Task: estimate the HSE06 result for a single Ge vacancy in the near-interface region of Al2O3 on (001)-oriented Ge (site coordinated to 4 Ge in the Ge layer, 7.6 Å below its upper (001) interface with Al2O3 (interface 1)) (remark: one site in one model; this method missed its lab check).
Answer: isotropic Ge-73 hyperfine coupling of the atom with the most spin (charge state -3) -154.4 MHz

Task: estimate the HSE06 result for a single Ge vacancy in the near-interface region of HfO2 on (001)-oriented Ge (site coordinated to 4 Ge in the Ge layer, 1.8 Å below its upper (001) interface with HfO2 (interface 1)) (remark: one site in one model; this method missed its lab check).
Answer: isotropic Ge-73 hyperfine coupling of the atom with the most spin (charge state -3) -334.0 MHz

Task: estimate the HSE06 result for an O vacancy with added H near the interface of GeO2 on Ge(001) (0.4 Å into the amorphous GeO2 from interface 1) (remark: one site in one model; the passivant doesn't stay bonded at the defect; this method missed its lab check).
Answer: isotropic Ge-73 hyperfine coupling of the atom with the most spin (charge state 0) -227.9 MHz

Task: estimate the HSE06 result for a Ge vacancy near the interface of pseudomorphic Si on Si0.75Ge0.25(001) (at a depth of 7.5 Å in the Si0.75Ge0.25 from interface 1, with 2 Ge + 2 Si as nearest neighbors) (remark: one site in one model; this method missed its lab check).
Answer: isotropic Ge-73 hyperfine coupling of the atom with the most spin (charge state +1) -147.2 MHz

Task: estimate the HSE06 result for interstitial H near the interface of SiO2 on Si0.5Ge0.5(001) strained to Si (site in a-SiO2 at 1.1 Å from interface no. 2, bound to 1 O in the +1 state and to 1 Si in the -1 state) (remark: one site in one model; its rebonding leaves an atom further out short of a bond; this method missed its lab check).
Answer: isotropic Ge-73 hyperfine coupling of the atom with the most spin (charge state 0) -97.4 MHz